Computed values

crystal, space group, system, method, remark, result
copper gallium aluminum telluride (CuGa4AlTe8), "P-42m, No. 111", -, LDA, doubtful: the gap is so narrow that the bands may be inverted, harmonic average of the effective mass of holes over crystal directions 0.738 mₑ
Rb2TaSBr5, "I4mm, No. 107", at the lattice parameters of Cs2TaSBr5, HSE06, doubtful, harmonic average of the effective mass of holes over crystal directions 1.682 mₑ
Mg4CdHgZn2Se8, Pm, -, PBEsol, -, harmonic average of the effective mass of holes over crystal directions 0.294 mₑ
sodium hexafluorotantalate, "P42/mcm, No. 132", under +2.25% shear between [001] and [110], r2SCAN, -, harmonic average of the effective mass of holes over crystal directions 4.547 mₑ; energy difference ΔE with respect to the unstrained lattice 0.044 meV/atom; tangential stress 0.049 GPa